[PET-OMat-S (machine-learned potential)] ordered Mo0.5W1.5Ta (P-3m1) (remark: without LO-TO splitting): highest-frequency Γ mode without LO–TO splitting = 224 cm-1
[r2SCAN] GaAl2NP2 (P3m1), -1% isotropic strain within the (0001) plane (remark: without LO-TO splitting): highest-frequency Γ mode without LO–TO splitting = 601 cm-1
[PET-OMAD-S (machine-learned potential)] In2N (P6_3mc) (remark: without LO-TO splitting): highest-frequency Γ mode without LO–TO splitting = 256 cm-1
[PBEsol] Ta2Ru3In (P4/mmm) (remark: without LO-TO splitting): highest-frequency Γ mode without LO–TO splitting = 223 cm-1
[SevenNet-l3i5 (machine-learned potential)] ordered Sr0.5Ba0.5TiN2 (P4mm) (remark: without LO-TO splitting): highest-frequency Γ mode without LO–TO splitting = 733 cm-1
[HSE06] Hf6NiGe2 (P-62m) (remark: without LO-TO splitting): highest-frequency Γ mode without LO–TO splitting = 229 cm-1
[PBEsol] TiTa2W3N6 (P3m1) (remark: without LO-TO splitting): highest-frequency Γ mode without LO–TO splitting = 623 cm-1
[PET-OMat-S (machine-learned potential)] Mn5Fe (P-62m), +1.12% [11-20]/[1-100] shear strain (remark: without LO-TO splitting): highest-frequency Γ mode without LO–TO splitting = 287 cm-1
[PBEsol] Ru5IrNi3 (P31m) (remark: without LO-TO splitting): highest-frequency Γ mode without LO–TO splitting = 263 cm-1
[r2SCAN] Au3SnBi2 (I4/mmm) (remark: without LO-TO splitting): highest-frequency Γ mode without LO–TO splitting = 111 cm-1
[HSE06] La2AgF8 (C2/m) (remark: without LO-TO splitting): highest-frequency Γ mode without LO–TO splitting = 443 cm-1
[SOGGA] Zn2Hg4Se5Te (P3m1), +3% isotropic strain within the (10-10) plane (remark: without LO-TO splitting): highest-frequency Γ mode without LO–TO splitting = 208 cm-1
[PBEsol] AlBN2 (R3m), under 1.5 GPa (remark: without LO-TO splitting): highest-frequency Γ mode without LO–TO splitting = 1029 cm-1
[PET-MAD-S 1.6 (machine-learned potential)] CdTlPSe (R3m) (remark: without LO-TO splitting): highest-frequency Γ mode without LO–TO splitting = 277 cm-1
[HSE06] CdPt5P (P4/mmm), on the lattice of MgPt5P (remark: without LO-TO splitting): highest-frequency Γ mode without LO–TO splitting = 352 cm-1
[PET-MAD-S 1.6 (machine-learned potential)] BGa3Al4N8 (P3m1) (remark: without LO-TO splitting): highest-frequency Γ mode without LO–TO splitting = 1133 cm-1
[BEEF-vdW] Al5N2P3 (R3m), -2.4% uniaxial strain along [11-20] (remark: without LO-TO splitting): highest-frequency Γ mode without LO–TO splitting = 702 cm-1
[r2SCAN] ZrSn3S6Se2 (R-3m) (remark: without LO-TO splitting): highest-frequency Γ mode without LO–TO splitting = 327 cm-1
[r2SCAN] Au2SbAsS4 (P1), -2% isotropic strain within the (010) plane (remark: without LO-TO splitting): highest-frequency Γ mode without LO–TO splitting = 413 cm-1
[SOGGA] MgAg2SnS4 (P-42m) (remark: without LO-TO splitting): highest-frequency Γ mode without LO–TO splitting = 342 cm-1
[MACE-MPA-0 (machine-learned potential)] CaZrO3 (R-3) (remark: without LO-TO splitting): highest-frequency Γ mode without LO–TO splitting = 615 cm-1
[PET-OMAD-S (machine-learned potential)] Cd3MgS3Te (R3m) (remark: without LO-TO splitting): highest-frequency Γ mode without LO–TO splitting = 315 cm-1
[PBEsol] Sb2O5 (Fdd2), +1% isotropic strain within the (001) plane (remark: without LO-TO splitting): highest-frequency Γ mode without LO–TO splitting = 830 cm-1
[PET-OMAD-S (machine-learned potential)] LiHS (Ama2) (remark: without LO-TO splitting): highest-frequency Γ mode without LO–TO splitting = 2506 cm-1
[r2SCAN+D3(BJ)] Mg2Al2S3Te2 (P-3m1), -0.8% biaxial strain in the (0001) plane (remark: without LO-TO splitting): highest-frequency Γ mode without LO–TO splitting = 578 cm-1
[Stillinger-Weber (force field)] Cd4Hg2SSe5 (P3m1) (remark: without LO-TO splitting): highest-frequency Γ mode without LO–TO splitting = 352 cm-1
[PBEsol] Sc4Co (I4/m), (100) in-plane biaxial strain of +1%, no out-of-plane cell relaxation (remark: without LO-TO splitting): highest-frequency Γ mode without LO–TO splitting = 235 cm-1
[PET-OMAD-S (machine-learned potential)] BaCu4As2 (Cmmm) (remark: without LO-TO splitting): highest-frequency Γ mode without LO–TO splitting = 252 cm-1
[PET-OMat-S (machine-learned potential)] Cr3Rh (Pm-3m) (remark: without LO-TO splitting): highest-frequency Γ mode without LO–TO splitting = 305 cm-1
[r2SCAN] AuCuAl2Se4 (I-4) (remark: without LO-TO splitting): highest-frequency Γ mode without LO–TO splitting = 367 cm-1
[SevenNet-0 (machine-learned potential)] Cd2Fe3Si (R-3m), +2.4% isotropic strain within the (0001) plane (remark: without LO-TO splitting): highest-frequency Γ mode without LO–TO splitting = 390 cm-1
[r2SCAN] BaZrAsPO8 (Cm), -0.8% isotropic strain within the (001) plane (remark: without LO-TO splitting): highest-frequency Γ mode without LO–TO splitting = 1148 cm-1